Simulation summary

Calculations on gaseous AlMe(OMe)2 (name: dimethoxo(methyl)aluminium) with ωB97M-V without VV10//ωB97X-D3(BJ) yield a dipole moment of 1.09 D.